formula, symmetry, method, reflectance (450 nm) [%], reflectance (550 nm) [%], reflectance (633 nm) [%], reflectance (650 nm) [%]
SnY2P, "R-3m, #166", r²SCAN+rVV10, 40, 37, 48, 49